1T-TiS<sub>2</sub> in P-3m1, #164; r2SCAN+rVV10; density 3.22 g/cm³; cohesive energy 5.20 eV/atom; vs measured: density 3.22 g/cm³ (approximate), cohesive energy 326.2 kcal/mol (CdI2 type)
InPb3PSe3 in R3m; rev-vdW-DF2; density 7.20 g/cm³; energy above competing phases 67 meV/atom